DFT results

A neutral La-on-Zn antisite (LaZn) (site 1 of 3) in tetragonal La₂Ag₃Zn₄In in P4̄m2, tetragonal (30 atoms per supercell, pure elements as reference) was studied in optPBE-vdW (remark: doubtful: it includes the strain energy of another functional's geometry), where its formation energy equals 1.2 eV.
Within DFT (PBEsol), a Sb atom occupying a Te lattice site (SbTe) (site 1 of 2) in orthorhombic Pb₅SSe₂Te₂ in Fmm2, orthorhombic (substituted fraction x = 1/6) is found to have a substitution energy of 1.1 eV.
Within DFT (PBEsol), monoclinic Y₄Al₂O₉ is found to have a static dielectric constant of 15.
Within DFT (r2SCAN), triclinic Ti₅V₃O₁₆ in P1, triclinic is found to have a net magnetic moment of 0.1 μB per atom.
Within DFT (PBEsol), the (100) surface of MgCu2GeSe4 in I-42m (5.7 Å film) is found to have an ionization potential of 5.4 eV.
Within hybrid DFT (HSE06), the orthorhombic Nb₈Ge(100) surface in Fmmm, orthorhombic (9.2 Å thick film) (remark: doubtful: it includes the strain energy of another functional's geometry) is found to have a surface energy of 2.2 J/m².
CrIr5 in Cmmm was studied in r2SCAN+SOC, where its density of states within about 0.2 eV of the Fermi level equals 0.705 states/eV per atom, its largest spin moment on one atom equals 2.209 μB and its largest orbital moment on one atom, in size equals 0.074 μB.
monoclinic Cd₂Zn₃HgS₃Se₃ in Cm, monoclinic was studied in DFT (PBEsol), where its mean electron effective mass equals 0.08 electron masses.
trigonal CsSrBiBr₆ in P312, trigonal was studied in hybrid DFT (HSE06), where its mean electron effective mass equals 0.97 electron masses.
monoclinic Ag₂CdSiS₂Se₂ in C2, monoclinic was studied in hybrid DFT (HSE06), where its calculated widest gap near the Fermi level equals 1.754 eV and its calculated gap between filled and empty levels equals 1.754 eV.
Within DFT-LDA, an ultrathin sheet of tetragonal Ni₅AlSe₂ in I4/mmm, tetragonal (layer count 1) is found to have a density of states within about 0.2 eV of the Fermi level of 0.459 states/eV per atom.
tetragonal Sr₂AuZn₄Al₃ in P4̄m2, tetragonal was studied in DFT (r2SCAN), where its lattice constant a equals 4.401 Å and its lattice constant c equals 10.74 Å.